corundum (Al₂O₃), tungsten at an interstitial site, charge +1, spin 1/2, about Ci symmetry, nucleus: Al with 6 O at 1.83 to 2.01 Å, 2.86 Å from the atom with the most spin, mean of 2 alike by DD-PBE0 on HSE06 geometries (remark: the isotropic part lacks core polarization) → isotropic component of the aluminum-27 hyperfine interaction 6.56 MHz, axial part b of the aluminum-27 hyperfine interaction (A∥ = A_iso + 2b) 0.51 MHz